DFT results

MgHgSi2Sb4 in I-4 by PET-MAD-S 1.6 (machine-learned potential) -> bulk modulus 47 GPa
Hf3 Nb5 Ru4 in I4/mmm, tetragonal, uniaxial strain ∥ [001]: +2% by r²SCAN (remark: doubtful) -> energy relative to the unstrained cell 2.036 meV/atom
Hf2Ga in I4/mmm by DFT-LDA -> density of states within about 0.2 eV of the Fermi level 0.475 states/eV per atom, mean Fermi velocity 5.032 10⁵ m/s
Hf2 Ta1 W3 in P4/mmm, tetragonal by r²SCAN -> formation energy 0.13 eV/atom